Calculated properties

r2SCAN+rVV10 predicts that the reaction Ge-Se + HBr → Ge-Br + H-Se of one molecule with one Ge-Se bond in GeSe2 with an amorphous structure (for cleavage of one 2.5 Å bond selected for a low transition-state energy, where the attacked Ge has 3 Se neighbors and the departing Se has 2 Ge neighbors, with an Ge–Se–Ge angle of 93°) (remark: this method missed its lab check on reaction energies; a learned potential made the glass) has a reaction energy (from the free gas and the empty glass, negative if favourable) of -0.18 eV.